Task: estimate the MACE-MPA-0 (machine-learned potential) result for CoPdNiSi6 (space group P3m1) (remark: without LO-TO splitting).
Answer: maximum zone-center phonon frequency (no LO-TO splitting) 356 cm⁻¹

Q: What does PET-OMAD-S (machine-learned potential) give for Cu6Pd2BiSb (space group P-6m2) (remark: without LO-TO splitting)?
A: The maximum zone-center phonon frequency (no LO-TO splitting) is 244 cm⁻¹.

Q: What does DFT-PBEsol give for Lu4Pd5In (space group P4/mmm) (remark: without LO-TO splitting)?
A: The maximum zone-center phonon frequency (no LO-TO splitting) is 150 cm⁻¹.

Q: What does SevenNet-0 (machine-learned potential) give for inverse perovskite Yb3AlC (remark: without LO-TO splitting)?
A: The maximum zone-center phonon frequency (no LO-TO splitting) is 305 cm⁻¹.

Task: estimate the PET-OMat-S+D3(BJ) (machine-learned potential) result for La2SnI2 (space group R-3m) (remark: without LO-TO splitting).
Answer: maximum zone-center phonon frequency (no LO-TO splitting) 151 cm⁻¹

Q: What does r2SCAN+D3(BJ) give for C10H16N2O2 (space group P-1) (remark: without LO-TO splitting)?
A: The maximum zone-center phonon frequency (no LO-TO splitting) is 3455 cm⁻¹.

Task: estimate the MACE-MPA-0+D3(BJ) (machine-learned potential) result for Ag2CdGeS2Se2 (space group Fmm2) (remark: without LO-TO splitting).
Answer: maximum zone-center phonon frequency (no LO-TO splitting) 332 cm⁻¹

Task: estimate the DFT-PBEsol result for InAl4N2As3 (space group I-4m2) (remark: without LO-TO splitting).
Answer: maximum zone-center phonon frequency (no LO-TO splitting) 517 cm⁻¹

Q: What does DFT-PBEsol give for LaCsSe2 (space group R-3m) (remark: without LO-TO splitting)?
A: The maximum zone-center phonon frequency (no LO-TO splitting) is 160 cm⁻¹.

Task: estimate the rVV10 result for C26H8I2F14N2O4 (space group P-1) (remark: without LO-TO splitting).
Answer: maximum zone-center phonon frequency (no LO-TO splitting) 3120 cm⁻¹

Q: What does MACE-MPA-0 (machine-learned potential) give for IrCo4Pt2 (space group R3m) (remark: without LO-TO splitting)?
A: The maximum zone-center phonon frequency (no LO-TO splitting) is 254 cm⁻¹.

Task: estimate the PET-OMat-S+D3(BJ) (machine-learned potential) result for Hf3PtS2Se6 (space group P2/m) (remark: without LO-TO splitting).
Answer: maximum zone-center phonon frequency (no LO-TO splitting) 312 cm⁻¹